First-principles data

compound  system  functional  remark  core-level Zr 3d5/2 binding energy (from the vacuum level of the adsorbate-free surface, calibrated to one measured line) [eV]
hydroxylated monoclinic ZrO2(-111), with 4.5 bridging OH per nm²  surface Zr atom (bonded to 6 O, and to N of the adsorbate; 1.5 Å below the adsorbate-free surface's top heavy atom; one of 2 alike) beside the adsorbed product of the step O-H* + Zr(NMe2)4 → O-Zr(NMe2)3* + HNMe2, coverage 0.75 per nm²  PBEsol ΔSCF on r2SCAN+rVV10 geometries  its lab check passed, but had no case like this; its calibration, in a metal, may not carry over; the product may have lower forms; less sure for a transition metal in a compound  185.69